First-principles data

## heavily doped GaSb (F-43m) with 1.56% substitution of Sb by Si ([Si] = 2.7×10²⁰ cm⁻³), periodic array of neutral dopants, at the undoped r2SCAN+rVV10 lattice, no spin-orbit coupling
r2SCAN meta-GGA results
remark: the same calculation in HSE06 missed its lab check
calculated dopant-induced band-gap change ΔEg between host-derived band edges: -0.003 eV

## Te-doped Si3Ge (P-4m2, 0.521% of Si sites substituted, 1.9×10²⁰ cm⁻³), ordered alloy, periodic array of neutral dopants, site beside 2 Si and 2 Ge, at the undoped r2SCAN lattice, site symmetry mm2, no spin-orbit coupling
r2SCAN meta-GGA results
remark: the same calculation in HSE06 missed its lab check; another form is close in energy, and other methods may prefer it
calculated dopant-induced band-gap change ΔEg between host-derived band edges: -0.020 eV

## AlAs (F-43m) with 6.25% of the As atoms replaced by Te (1.4×10²¹ cm⁻³), periodic array of neutral dopants, at the undoped r2SCAN lattice, no spin-orbit coupling
HSE06 on r2SCAN geometries results
remark: this method missed its lab check
calculated dopant-induced band-gap change ΔEg between host-derived band edges: -0.037 eV

## BN in the cubic F-43m structure with 3.12% of the N atoms replaced by S (2.7×10²¹ cm⁻³), periodic array of neutral dopants, at the undoped r2SCAN lattice, no spin-orbit coupling
LAK on r2SCAN geometries results
remark: the same calculation in HSE06 missed its lab check
calculated dopant-induced band-gap change ΔEg between host-derived band edges: -0.303 eV